{"compound": "VMnGa", "space_group": "I4mm", "method": "PBEsol", "compression modulus [GPa]": 200}
{"compound": "Mn2Fe3Pt2Ni3", "space_group": "P4/mmm", "method": "r2SCAN", "remark": "doubtful", "compression modulus [GPa]": 175}
{"compound": "BiH3", "space_group": "Ama2", "method": "rev-vdW-DF2", "compression modulus [GPa]": 6}
{"compound": "Ni3Cu3Ga2", "space_group": "Pmmm", "method": "PET-OMat-S (machine-learned potential)", "compression modulus [GPa]": 155}
{"compound": "W2NiPt", "space_group": "I4/mmm", "method": "MACE-MPA-0 (machine-learned potential)", "compression modulus [GPa]": 312}
{"compound": "CaHgAs", "space_group": "C2/m", "method": "HSE06", "compression modulus [GPa]": 49}
{"compound": "MgNiGa5", "space_group": "P4/mmm", "method": "SevenNet-0 (machine-learned potential)", "compression modulus [GPa]": 64}
{"compound": "WSi4C5", "space_group": "R3m", "method": "MACE-MPA-0 (machine-learned potential)", "compression modulus [GPa]": 208}